Simulation summary

compound	space group	system	functional	remark	formation enthalpy [eV]
IrPt$_{2}$Ni$_{5}$Si$_{8}$	Pm	neutral vacant Pt site (next to 1 Ir, 2 Ni, 1 Pt and 6 Si), 32-atom cell, from the pure elements	r²SCAN	-	2.34
ordered W$_{0.75}$Mo$_{0.25}$Ge$_{0.25}$Si$_{1.75}$	I4mm	neutral Ge-on-W antisite (next to 2 Ge and 8 Si), 24-atom cell, from the pure elements	r²SCAN	doubtful: it includes the strain energy of another functional's geometry	5.71
ordered WS$_{0.5}$Se$_{1.5}$	P$\bar{6}$m2	neutral F interstitial, 36-atom cell, from the pure elements	PBE+D3(BJ)	-	1.26
LaPtSb	F$\bar{4}$3m	neutral vacant Sb site, 24-atom cell, from the pure elements	PBE	doubtful: it includes the strain energy of another functional's geometry	2.69
ordered Ge$_{0.5}$Si$_{0.5}$O$_{2}$	P2$_{1}$	neutral vacant O site (site 3 of 4), 24-atom cell, from the pure elements	rev-vdW-DF2	doubtful: it includes the strain energy of another functional's geometry	5.16
NbZr3O8	Pmm2	neutral Zr vacancy (site 1 of 2), 24-atom cell, from the pure elements	rVV10	doubtful: it includes the strain energy of another functional's geometry	8.66
Hf$_{4}$C$_{3}$N	Pm$\bar{3}$m	neutral N-on-C antisite, 32-atom cell, from the pure elements	revTPSS	doubtful: it includes the strain energy of another functional's geometry	-1.65
NaNCO	R3m	neutral vacant N site, 32-atom cell, from the pure elements	rSCAN	doubtful: it includes the strain energy of another functional's geometry	3.71
ordered HfSn$_{0.5}$Ge$_{0.5}$O$_{4}$	Immm	neutral vacant O site (next to 2 Hf and 1 Sn), 36-atom cell, from the pure elements	PBE	doubtful: it includes the strain energy of another functional's geometry	4.40
GeSi$_{5}$	Cmc2$_{1}$	neutral vacant Si site (site 5 of 5), 36-atom cell, Ge-rich	LDA	doubtful: it includes the strain energy of another functional's geometry	3.60
HfSnSi2O8	I-4m2	neutral Sn-on-Si antisite (site 2 of 2), 36-atom cell, from the pure elements	RPBE	doubtful: it includes the strain energy of another functional's geometry	6.47
ordered W$_{0.5}$Mo$_{0.5}$STe	P3m1	neutral Mo-on-W antisite (next to 6 Te), 36-atom cell, from the pure elements	rev-vdW-DF2	-	-0.62
Ga$_{3}$P$_{2}$As	P$\bar{4}$m2	neutral vacant Ga site (site 3 of 4), 24-atom cell, from the pure elements	PET-OMat-S (machine-learned potential)	-	4.11
SnSi$_{5}$C$_{6}$	P3m1	neutral C-on-Si antisite (site 4 of 5), 36-atom cell, from the pure elements	SCAN	doubtful: it includes the strain energy of another functional's geometry	4.59
TaCo$_{2}$	R$\bar{3}$m	neutral Ta-on-Co antisite (site 1 of 2), under +1% of biaxial strain in the (111) plane, 24-atom cell, Co-rich	PET-OMat-S (machine-learned potential)	-	1.51
ordered Sn$_{0.8}$Ge$_{0.2}$Se$_{0.2}$Te$_{0.8}$	Cm	neutral vacant Sn site (site 3 of 4), 30-atom cell, from the pure elements	LAK	doubtful: it includes the strain energy of another functional's geometry	-0.46
ordered AlP$_{0.2}$As$_{0.8}$	I$\bar{4}$	neutral As-on-Al antisite (next to 3 As and 1 P), 30-atom cell, from the pure elements	PET-OMat-S (machine-learned potential)	-	2.21
Al$_{3}$PAsSb	P3m1	neutral vacant As site, 24-atom cell, from the pure elements	r²SCAN	-	4.40
anticotunnite disodium sulfide	-	neutral Na interstitial, 24-atom cell, S-rich	MACE-MPA-0 (machine-learned potential)	-	2.70
B$_{3}$N$_{2}$P	Cm	neutral vacant B site (site 1 of 6), 36-atom cell, from the pure elements	WC	doubtful: it includes the strain energy of another functional's geometry	-0.61
TiNbO$_{4}$	Pmma	neutral Ti-on-Nb antisite, 24-atom cell, from the pure elements	r²SCAN	-	-2.24
B1 magnesia	-	neutral O interstitial, 54-atom cell, Mg-rich	PET-MAD-S 1.6 (machine-learned potential)	-	8.65
Hg$_{2}$AsI	R3m	neutral Hg-on-I antisite, 28-atom cell, from the pure elements	PBE+SOC	doubtful: it includes the strain energy of another functional's geometry	1.75
zinc(II) oxide (ZnO)	F$\bar{4}$3m	neutral vacant Zn site, 32-atom cell, O-rich	PBE	-	2.42